Computed values

Task: estimate the r2SCAN+rVV10 result for the N2H4 adsorption complex on Si0.5Ge0.5(100)-(2x1) at an hydrogen coverage of one atom per dimer atom (molecular adsorption, coverage 0.82 nm⁻²) (remark: one random arrangement of the alloy).
Answer: shortest nonbonded distance from adsorbate N to surface Si 3.33 Å, largest change in N-H bond length on adsorption 0.006 Å and largest change in N-N bond length on adsorption -0.002 Å

Q: What does r2SCAN+rVV10 give for NH3 on the fully Si–F terminated Si(111) surface (molecular adsorption, coverage 0.87 nm⁻²) (remark: an idealized termination)?
A: The shortest nonbonded distance from adsorbate N to surface Si is 2.88 Å and the largest change in N-H bond length on adsorption is 0.000 Å.

Q: What does r2SCAN+rVV10 give for NH3 on α-cristobalite SiO2(101) with 4.9 Cl/nm² (molecular adsorption, coverage 0.61 nm⁻²)?
A: The shortest nonbonded distance from adsorbate N to surface Si is 3.31 Å and the largest change in N-H bond length on adsorption is 0.001 Å.